Calculated properties

Compound, Space group, Functional, E_surf [J/m2]
orthorhombic Ba1 Ca1 Sn2 (130) surface, Cmcm, r²SCAN, 0.59